First-principles data

reaction RuO(tmm)* → Ru(tmm)* + O* on Ru(0001), tmm: trimethylenemethane
functional: harmonic transition-state theory on RPBE//rev-vdW-DF2
remark: the saddle has no imaginary mode on a rigid slab
log10 of the forward rate constant in s⁻¹ at 200 °C: 7.0
log10 of the forward rate constant in s⁻¹ at 300 °C: 8.1
log10 of the forward rate constant in s⁻¹ at 400 °C: 8.8
log10(k_rev/s⁻¹) at 300 °C, per site at unit coverages: 7.6

180° polarization domain wall on (31-40) in wurtzite-structure MgS, IDB* domain wall, kink-to-kink distance 3½ cells, elementary step carried by the kinks already present
functional: r2SCAN+rVV10
remark: not checked against measurements
areal energy density of the domain wall: 101.4 mJ/m²
Peierls barrier of the domain wall per unit area: 50.2 mJ/m²
E_c for barrierless motion of the whole domain wall (0 K): 19 MV/cm
polarisation difference between the two domains separated by the wall: 109.3 μC/cm²

an extra Y atom in organosilicate glass (SiCOH) with two methyl groups to three Si, charge +2, mean over cells' lowest sites
functional: r2SCAN
remark: the glass is a bond-switching model
Bader charge of Y: 1.74 e
total spin magnetic moment: 1 Bohr magnetons

H3PO4-aided aqueous reaction of water with the SiCN model cluster Si(OH)3-N(CH3)2 that breaks the Si–N bond, 3 additional explicit water molecules, 1 M etchant, associative mechanism
functional: B3LYP-D4/C-PCM
remark: this method missed its lab check; ωB97M-V's Si-N barriers are far below those from measured etch rates
G(top) − G(bottom) at 25 °C for the two points that set the ωB97M-V barrier: 28.3 kJ/mol

SiMe3(NEt2) adsorbed on amorphous SiO2 with 4.1 OH per nm², coverage 0.69 × 10¹⁴ cm⁻², molecular state
functional: r2SCAN+rVV10
remark: one small patch, and a learned potential made the glass; the surface is metastable, as it has a lower form; at best metastable, as a reacted form is lower in r2SCAN+rVV10
closest H···N hydrogen-bonding contact, surface O-H as donor: 1.58 Å
largest change in d(Si–N) from the free to the adsorbed molecule: 0.064 Å
largest change in d(C–N) from the free to the adsorbed molecule: 0.027 Å
largest change in d(Si–C) from the free to the adsorbed molecule: -0.010 Å

amorphous phase of Nb2O5, one H2 molecule, diffusion bottleneck of a single cell, in an Nb6O6 ring, centered 2.01 Å from the closest atom of the guest-free glass, closest contact d(H–O) = 2.27 Å
functional: rev-vdW-DF2 on r2SCAN+rVV10 geometries
remark: not checked against measurements; a learned potential made the glass; bonds of the glass change
gas permeation barrier, taken as the maximum insertion energy along the easiest path through the glass with respect to the free gas: 0.23 eV
activation energy for diffusion, from the most stable site to the top of the easiest path through the glass: 0.40 eV

the gas-phase reaction PH2(NEtMe) → PH2(NHMe) + C2H4
functional: ωB97M(2)//PBE0-D3(BJ)
remark: not checked against measurements
enthalpy of reaction at 298 K: 80.3 kJ/mol

isolated neutral H–Co atom pair, collision: head-on, energy: CM frame, electronic state: lowest found
functional: scalar-relativistic MP2
remark: not checked against measurements
turning-point distance for a collision energy of 3 eV: 0.947 Å
turning-point distance for a collision energy of 10 eV: 0.784 Å
turning-point distance for a collision energy of 30 eV: 0.606 Å
turning-point distance for a collision energy of 100 eV: 0.4221 Å
turning-point distance for a collision energy of 300 eV: 0.2816 Å
turning-point distance for a collision energy of 1000 eV: 0.1546 Å

cleavage of the SnH3–Br bond in gas-phase SnH3Br
functional: ωB97M-V//ωB97X-D3(BJ)
remark: not checked against measurements
bond cleavage energy at 0 K: 3.33 eV

clean Si(100)-p(2×2) with buckled dimers, C atom (bonded to 3 H and C; one of 2 alike) of intact adsorbed acetylacetone (enol), adsorbate coverage of 0.85 per nm²
functional: PBEsol ΔSCF on r2SCAN+rVV10 geometries
remark: at best metastable, as a reacted form is lower
C 1s binding energy (referenced to the vacuum level of the adsorbate-free surface, calibrated to one measured line): 289.67 eV

TaN(10-11) surface reaction CH3CHCH* → CH3CCH* + H* (ε phase, N-terminated slab)
functional: rev-vdW-DF2
remark: not checked against measurements
reaction energy relative to isolated adsorbed species, without coadsorbate interactions: -0.83 eV

IGZO in No. 10, Zn(Ga), Ga and Zn ordered in rows, charge 0, spin 1/2, about Cs symmetry, nucleus: Zn with 5 O at 1.96 to 2.17 Å, 2.07 Å from the atom with the most spin, mean of 2 alike
functional: PBEsol on HSE06 geometries
zinc-67 nuclear quadrupole coupling constant (NQCC): 12.0 MHz
∫(ρ↑ − ρ↓) dV over the atom's Voronoi cell: 0.021 electrons

gaseous Ni(CO)(N2), name: carbonyl(dinitrogen)nickel
functional: binary-encounter-Bethe (BEB) theory on Hartree-Fock orbitals with an ωB97M-V threshold
remark: not checked against measurements; its ionization threshold is unsure; Hartree-Fock's electronic state may differ from DFT's
k_iz (Maxwellian, T_e = 2 eV): 3.1e-16 m³/s
k_iz (Maxwellian, T_e = 3 eV): 1.7e-15 m³/s
k_iz (Maxwellian, T_e = 5 eV): 9.4e-15 m³/s
k_iz (Maxwellian, T_e = 10 eV): 4.8e-14 m³/s

one Pt atom on free-standing monolayer h-BN with a divacancy, where it lands, in a periodic sheet of 70 atoms
functional: r2SCAN+rVV10
HOMO energy relative to the vacuum level on the atom's side: -5.55 eV
E_LUMO − E_vac (atom side): -4.36 eV

InSr in No. 43, r2SCAN-relaxed structure, c < a < b
functional: r2SCAN + Boltzmann transport with a constant relaxation time
remark: this method missed its lab check on Hall coefficients for a constant mean free path; its Fermi surface is small, so slight doping could change this greatly; so anisotropic that a polycrystal's value can lie far from the mean
weak-field ordinary Hall coefficient at 295 K with the magnetic field along the a axis: -17.2 ×10⁻¹⁰ m³/C
initial slope dρ_H/dB of the ordinary Hall resistivity for B ∥ b at 295 K (negative if electron-like): 45.8 ×10⁻¹⁰ m³/C
R_H (ordinary, B → 0, B ∥ c, T = 295 K, negative if electron-like): -75.2 ×10⁻¹⁰ m³/C
orientation-averaged normal Hall coefficient at 295 K (low field, negative for n-type conduction): -15.5 ×10⁻¹⁰ m³/C

decomposition of MoO2Cl2* to MoOCl2* + O* over silicon-terminated tetragonal MoSi2(112) with preadsorbed chlorine (8.1 atoms/nm²), surface cell area 1.24 nm²
functional: rev-vdW-DF2
remark: the layer has a lower arrangement that the search missed; the surface itself rearranges; the layer rearranges into a higher form than its reference, and a lower one may exist; may include a further rebuilding of the surface
Mo-O bond length in the transition state (breaking bond): 2.40 Å
ν_imag of the transition state (magnitude, slab frozen): 72 cm⁻¹
net Bader charge on the adsorbate in the activated complex: -2.97 e
ZPE(TS) − ZPE(reactant state): -0.02 eV

bare Ru(0001) surface relative to amorphous SiO2 with 4.1 OH nm⁻², initial uptake of tricarbonyl(trimethylenemethane)ruthenium after the inhibitor benzaldehyde (100 Pa; a layer with a one-molecule gap in each cell wherever it stays), precursor gas at 10 Pa
functional: transition-state theory on rev-vdW-DF2//r2SCAN+rVV10 (no better than guessing on published processes)
remark: this method missed its lab check on sticking probabilities; first steps on ideal surfaces, not a film's selectivity; one patch of a glass that a learned potential made; the limits are for a further step that takes 1 s or no time; the reference surface relaxed to a lower form; the slab has a lower form; this approach missed its lab check on selectivity; uptake on Ru(0001) may be too high
lower bound on the base-10 logarithm of the uptake rate on Ru(0001) relative to SiO2 at 250 °C: 3.5
lower bound on the base-10 logarithm of the uptake rate on Ru(0001) relative to SiO2 at 350 °C: 3.0
upper end of the range of log10(rate on Ru(0001) / rate on SiO2) for uptake at 250 °C: 5.8
upper end of the range of log10(rate on Ru(0001) / rate on SiO2) for uptake at 350 °C: 7.0

bare TiN(100), reaction [C6H6N]* + Mo(NtBu)2(NMe2)2 → NMe2* + [C6H6N]Mo(NtBu)2(NMe2) (Mo(NtBu)2(NMe2)2 = bis(tert-butylimido)bis(dimethylamido)molybdenum) at a full inhibitor layer of aniline (bound by aniline → C6H6N* + ½ H2; 4.5 per nm²), 1.78 nm² cell, gas at 10 Pa
functional: transition-state theory on rev-vdW-DF2//r2SCAN+rVV10
remark: not checked against measurements; from a constrained structure, not a true saddle; its electronic state is in doubt; the final products' energy is unknown; with estimated vibrations
log10 of the net turnover frequency in s⁻¹ at 150 °C, neglecting competing reactions: -74.1
log10 of the net turnover frequency in s⁻¹ at 250 °C, neglecting competing reactions: -61.3
log10 of the net turnover frequency in s⁻¹ at 350 °C, neglecting competing reactions: -52.6

isolated neutral Cu–In atom pair, lowest electronic state found, relative to the separated-atom limit
functional: scalar-relativistic PBE0
remark: not checked against measurements
E_int at R = 0.7 Å: 649.4 eV
E_int at R = 0.8 Å: 397.4 eV
E_int at R = 0.9 Å: 250.8 eV
E_int at R = 1 Å: 159.7 eV
E_int at R = 1.1 Å: 100.9 eV
E_int at R = 1.2 Å: 63.50 eV

gas-phase dissociative electron attachment e⁻ + Ti(OiPr)3 → Ti(OiPr)2 + OiPr⁻
functional: r2SCAN-D4//ωB97X-D3(BJ)
remark: not checked against measurements
reaction threshold energy from thermochemistry at 0 K: 2.99 eV

gas-phase reaction V(NtBu)(OiPr)3 → V(NtBu)H(OiPr)2 + Me2CO
functional: PBE0-D3(BJ)
imaginary frequency of the transition state (absolute value): 202 cm⁻¹
breaking C-H bond length in the transition state: 1.868 Å
breaking V-O bond length in the transition state: 2.194 Å
r‡(V···H), forming: 1.669 Å

gas-phase reaction Si(nPr)(OMe)3 + H2O → Si(OH)(OMe)3 + C3H8
functional: ωB97M(2)//PBE0-D3(BJ)
enthalpy of reaction at 298 K: -111.8 kJ/mol

(Y, Sb) co-doped anatase TiO2 (1 Y_Ti + 1 Sb_Ti in 8 f.u.), lowest in energy of the arrangements tried, cell shape and volume relaxed, space group P1
functional: r2SCAN+rVV10
remark: not checked against measurements
mean titanium–ligand distance: 1.939 Å
effective co-ordination number of titanium: 5.7
mean yttrium–ligand distance: 2.214 Å
effective co-ordination number of yttrium: 5.8
mean antimony–ligand distance: 1.970 Å
effective co-ordination number of antimony: 6

TiF4* + AlH2* -> AlH2F* + TiF3* on γ-TiAl(110) with Al termination
functional: rev-vdW-DF2
Ti-F bond length in the transition state (breaking bond): 2.72 Å
d(F–Al) at the transition state for the incipient bond: 2.14 Å
ν_imag of the transition state (magnitude, slab frozen): 173 cm⁻¹
net Bader charge on the adsorbate in the activated complex: -2.57 e
ZPE(TS) − ZPE(reactant state): -0.02 eV

step *Rh(acac)3 + *O → *Rh(CH3C(O)CHC(CH2)O)(acac)2 + *OH on the (111) facet of rhodium, acac: acetylacetonate
functional: harmonic transition-state theory on rev-vdW-DF2
remark: this method missed its lab check on barriers; the barrier may be too low, as DFT didn't follow the whole path
log10 of the site-normalized forward rate constant in s⁻¹ at unit coverages, 200 °C: 3.2
log10 of the site-normalized forward rate constant in s⁻¹ at unit coverages, 300 °C: 4.9
log10 of the site-normalized forward rate constant in s⁻¹ at unit coverages, 400 °C: 6.2
log10(k_rev/s⁻¹) at 300 °C, per site at unit coverages: -2.8

rearranged form of amorphous Si3N4 with NH2 and NH, after replacing 3.4 NH2 per nm² by F, removal of one surface atom as SiF4(g), 1.16 nm² cell
functional: rev-vdW-DF2//r2SCAN+rVV10
remark: not checked against measurements; an upper bound; one patch of a glass that a learned potential made
E_removal (easiest site found, any ligands from the surface): 10.02 eV

benzene adsorbed on fluorinated α-Al2O3(0001), with 15.3 bridging F per nm², coverage 0.73 × 10¹⁴ cm⁻², molecular state
functional: rev-vdW-DF2//r2SCAN+rVV10
remark: not checked against measurements
adsorption energy (negative if bound): -0.31 eV

*CH3C(CH)N → *CH3CCH + *N on the Co/Si-terminated CoSi(100) facet
functional: rev-vdW-DF2
remark: not checked against measurements
reaction energy relative to isolated adsorbed species, without coadsorbate interactions: 0.76 eV

O vacancy near the amorphous ZrO2/amorphous Al2O3 interface, at a depth of 0.5 Å in amorphous Al2O3 from interface 2, with 2 Al and 1 Zr nearest neighbors
functional: TASK
remark: one site in one model; shallow levels aren't counted; a nearby site is lower; a lower state of another sort isn't counted; a lower structure may be missing
equilibrium trap charge state with E_F at E_v of a-ZrO2: 2 e
equilibrium defect charge in the n-type limit, E_F = E_C of amorphous ZrO2: 0.00 e

dititanium nitride in No. 136, F(i), energetically preferred site, F with 6 Ti and 2 N neighbors
functional: r2SCAN
remark: rough, from a coarse k-mesh
relaxation volume ΔV_rel: 3.5 Å^3

molybdenum in No. 229, [-111] step on the (211) surface, no reconstruction, monolayer-high
functional: PBEsol
remark: the same calculation in r2SCAN+rVV10 missed its lab check; depends on the convention for the terraces' area, here their perpendicular projection
isolated-step energy per unit length (extrapolated from terrace widths of 6.6 to 15.5 Å): 69.6 meV/Å

gas-phase dissociative ionization e⁻ + MoO(OMe) → MoO + OCH3⁺ (rearranged) + 2 e⁻
functional: CCSD(T)//ωB97X-D3(BJ)
remark: not checked against measurements; some of this molecule's thresholds have a large triples correction
reaction threshold energy from thermochemistry at 0 K: 11.77 eV